Computed values

transition-state theory on ωB97M-V//r2SCAN+rVV10 gives the reaction CF3C2H4SH → C3H4F3S* + H* (by S-H scission, opening one of the surface's Si-O bonds) on a-SiO2 slab with 4.1 surface OH per nm² (1.45 nm² cell, gas at 10 Pa) (remark: r2SCAN+rVV10 missed its lab check on sticking probabilities; a lower path may exist; one patch of a glass that a learned potential made; the product can fall back, so it assumes a further step that takes 1 s; the slab has a lower form; with estimated vibrations) a common logarithm of the net per-site reaction rate in s⁻¹ at 150 °C, competition from other reactions ignored of -12.8, a common logarithm of the net per-site reaction rate in s⁻¹ at 250 °C, competition from other reactions ignored of -10.7, a common logarithm of the net per-site reaction rate in s⁻¹ at 350 °C, competition from other reactions ignored of -10.6 and a common logarithm of the net per-site reaction rate in s⁻¹ at 450 °C, competition from other reactions ignored of -11.1.
transition-state theory on rev-vdW-DF2//r2SCAN+rVV10 predicts that the reaction OH* + BuCCH → C6H9* + H2O (BuCCH = 1-hexyne) on a-Al2O3 slab with 7.2 surface OH per nm² (1.11 nm² cell, gas at 10 Pa) (remark: this method missed its lab check on sticking probabilities; includes a surface proton's move; one patch of a glass that a learned potential made; the slab has a lower form) has a common logarithm of the net per-site reaction rate in s⁻¹ at 150 °C, competition from other reactions ignored of -14.6, a common logarithm of the net per-site reaction rate in s⁻¹ at 250 °C, competition from other reactions ignored of -11.4, a common logarithm of the net per-site reaction rate in s⁻¹ at 350 °C, competition from other reactions ignored of -9.3 and a common logarithm of the net per-site reaction rate in s⁻¹ at 450 °C, competition from other reactions ignored of -7.7.
transition-state theory on r2SCAN+rVV10 gives the reaction Mo(NtBu)2(NMe2)* + H2 → MoH(NtBu)2* + HNMe2 on amorphous Si3N4 with 4.3 NH2 and 4.3 NH per nm², carrying the product of N-H* + Mo(NtBu)2(NMe2)2 → N-Mo(NtBu)2(NMe2)* + HNMe2 (2.33 nm² cell, gas at 10 Pa) (remark: not checked against measurements; its edge-sharing tetrahedra may be unusually reactive; one patch of a glass that a learned potential made; the adsorbed and transition states count from slightly different forms of the surface; the reference surface relaxed to a lower form; the slab has a lower form) a common logarithm of the net per-site reaction rate in s⁻¹ at 150 °C, competition from other reactions ignored of -13.1, a common logarithm of the net per-site reaction rate in s⁻¹ at 250 °C, competition from other reactions ignored of -10.2, a common logarithm of the net per-site reaction rate in s⁻¹ at 350 °C, competition from other reactions ignored of -8.2 and a common logarithm of the net per-site reaction rate in s⁻¹ at 450 °C, competition from other reactions ignored of -6.7.
transition-state theory on r2SCAN+rVV10 predicts that the reaction [C2H3O2]* + AlMe2(OiPr) → Me* + [C2H3O2]AlMe(OiPr)* (AlMe2(OiPr) = isopropoxodimethylaluminium) at a full inhibitor layer of acetic acid (bound by AcOH → C2H3O2* + ½ H2; 7.4 per nm²), less one molecule per cell, on clean (110) surface of tungsten (1.48 nm² cell, gas at 10 Pa) (remark: not checked against measurements; the product can fall back, so it assumes a further step that takes 1 s; with estimated vibrations) has a common logarithm of the net per-site reaction rate in s⁻¹ at 150 °C, competition from other reactions ignored of -25.7, a common logarithm of the net per-site reaction rate in s⁻¹ at 250 °C, competition from other reactions ignored of -23.9 and a common logarithm of the net per-site reaction rate in s⁻¹ at 350 °C, competition from other reactions ignored of -22.5.
transition-state theory on r2SCAN+rVV10 predicts that the reaction CoCp(CO)2 → Co(C5H5)(CO)* + CO* (CoCp(CO)2 = dicarbonyl(cyclopentadienyl)cobalt) at a full inhibitor layer of acetylacetone (enol) (bound by Hacac → C5H7O2* + ½ H2; 2.5 per nm²) on clean (0001) surface of ruthenium (1.57 nm² cell, gas at 10 Pa) (remark: not checked against measurements; from a constrained structure, not a true saddle; the inhibitors move aside, over an unknown barrier; the top may be a constrained point on the way into the layer; with estimated vibrations) has a common logarithm of the net per-site reaction rate in s⁻¹ at 150 °C, competition from other reactions ignored of -4.0, a common logarithm of the net per-site reaction rate in s⁻¹ at 250 °C, competition from other reactions ignored of -3.5 and a common logarithm of the net per-site reaction rate in s⁻¹ at 350 °C, competition from other reactions ignored of -3.1.
transition-state theory on ωB97M-V//r2SCAN+rVV10 predicts that the reaction O-H* + Ru(EtCp)(dmpd) → O-Ru(EtCp)* + Hdmpd (Ru(EtCp)(dmpd) = (2,4-dimethylpentadienyl)(ethylcyclopentadienyl)ruthenium) on a-HfO2 slab with 6.7 surface OH per nm² (1.19 nm² cell, gas at 10 Pa) (remark: r2SCAN+rVV10 missed its lab check on sticking probabilities; one patch of a glass that a learned potential made) has a common logarithm of the net per-site reaction rate in s⁻¹ at 150 °C, competition from other reactions ignored of -6.0, a common logarithm of the net per-site reaction rate in s⁻¹ at 250 °C, competition from other reactions ignored of -3.0, a common logarithm of the net per-site reaction rate in s⁻¹ at 350 °C, competition from other reactions ignored of -2.6 and a common logarithm of the net per-site reaction rate in s⁻¹ at 450 °C, competition from other reactions ignored of -2.6.
transition-state theory on r2SCAN+rVV10 gives the reaction SiH3(NiPr2) → SiH2(NiPr2)* + H* (SiH3(NiPr2) = (diisopropylamino)silane) at a full inhibitor layer of butanethiol (bound by BuSH → C4H9S* + ½ H2; 5.9 per nm²) on bare Mo(110) (1.54 nm² cell, gas at 10 Pa) (remark: not checked against measurements; from a constrained structure, not a true saddle; the final products' energy is unknown; the inhibitors move aside, over an unknown barrier; the top may be a constrained point on the way into the layer; with estimated vibrations) a common logarithm of the net per-site reaction rate in s⁻¹ at 150 °C, competition from other reactions ignored of -39.7, a common logarithm of the net per-site reaction rate in s⁻¹ at 250 °C, competition from other reactions ignored of -32.4 and a common logarithm of the net per-site reaction rate in s⁻¹ at 350 °C, competition from other reactions ignored of -27.4.
transition-state theory on r2SCAN+rVV10 predicts that the reaction HfCl4 → HfCl3* + Cl* at a full inhibitor layer of butyl(dimethylamino)dimethylsilane (bound by SiMe2(nBu)(NMe2) → SiC8H20N* + ½ H2; 1.3 per nm²), less one molecule per cell, on clean (111) surface of copper (1.48 nm² cell, gas at 10 Pa) (remark: not checked against measurements; the product can fall back, so it assumes a further step that takes 1 s; with estimated vibrations) has a common logarithm of the net per-site reaction rate in s⁻¹ at 150 °C, competition from other reactions ignored of -0.2, a common logarithm of the net per-site reaction rate in s⁻¹ at 250 °C, competition from other reactions ignored of -0.1 and a common logarithm of the net per-site reaction rate in s⁻¹ at 350 °C, competition from other reactions ignored of -0.8.
transition-state theory on rev-vdW-DF2//r2SCAN+rVV10 gives the reaction MoCp2H2 → MoH(C5H5)2* + H* (MoCp2H2 = bis(cyclopentadienyl)dihydridomolybdenum) on a-TiO2 slab with 4.1 surface OH per nm² (1.46 nm² cell, gas at 10 Pa) (remark: this method missed its lab check on sticking probabilities; one patch of a glass that a learned potential made; the product can fall back, so it assumes a further step that takes 1 s; with estimated vibrations) a common logarithm of the net per-site reaction rate in s⁻¹ at 150 °C, competition from other reactions ignored of -16.2, a common logarithm of the net per-site reaction rate in s⁻¹ at 250 °C, competition from other reactions ignored of -15.3, a common logarithm of the net per-site reaction rate in s⁻¹ at 350 °C, competition from other reactions ignored of -14.9 and a common logarithm of the net per-site reaction rate in s⁻¹ at 450 °C, competition from other reactions ignored of -14.5.
transition-state theory on optB88-vdW//r2SCAN+rVV10 gives the reaction C2H3O2* → C2H3O* + O* at a full inhibitor layer of acetic acid (bound by AcOH → C2H3O2* + ½ H2; 5.6 per nm²) on bare TiN(100) surface (1.78 nm² cell) (remark: r2SCAN+rVV10 missed its lab check on layers' densities and losses; faster ways of decomposing weren't searched; the product can fall back, so it assumes a further step that takes 1 s; the products may lie far above their lowest places) a common logarithm of the net per-site reaction rate in s⁻¹ at 150 °C, competition from other reactions ignored of -23.0, a common logarithm of the net per-site reaction rate in s⁻¹ at 250 °C, competition from other reactions ignored of -18.6, a common logarithm of the net per-site reaction rate in s⁻¹ at 350 °C, competition from other reactions ignored of -15.6 and a common logarithm of the net per-site reaction rate in s⁻¹ at 450 °C, competition from other reactions ignored of -13.5.
transition-state theory on optB88-vdW//r2SCAN+rVV10 predicts that the reaction [C6H5N]H* + CoCp2 → [C6H5N]Co(C5H5)* + CpH (CoCp2 = bis(cyclopentadienyl)cobalt) at a full inhibitor layer of aniline (bound by aniline → C6H6N* + ½ H2; 2.0 per nm²) on clean (0001) surface of cobalt (1.47 nm² cell, gas at 10 Pa) (remark: not checked against measurements; a spectator ligand has slipped on or left its metal; its electronic state is in doubt; with estimated vibrations) has a common logarithm of the net per-site reaction rate in s⁻¹ at 150 °C, competition from other reactions ignored of -8.9, a common logarithm of the net per-site reaction rate in s⁻¹ at 250 °C, competition from other reactions ignored of -7.1 and a common logarithm of the net per-site reaction rate in s⁻¹ at 350 °C, competition from other reactions ignored of -6.2.
transition-state theory on ωB97M-V//r2SCAN+rVV10 gives the reaction BCl3 → BCl2* + Cl* on Si(100)-(2×1), with one H on each dimer atom (1.18 nm² cell, gas at 10 Pa) (remark: r2SCAN+rVV10 missed its lab check on sticking probabilities; with estimated vibrations) a common logarithm of the net per-site reaction rate in s⁻¹ at 150 °C, competition from other reactions ignored of -20.9, a common logarithm of the net per-site reaction rate in s⁻¹ at 250 °C, competition from other reactions ignored of -16.8, a common logarithm of the net per-site reaction rate in s⁻¹ at 350 °C, competition from other reactions ignored of -14.1 and a common logarithm of the net per-site reaction rate in s⁻¹ at 450 °C, competition from other reactions ignored of -12.1.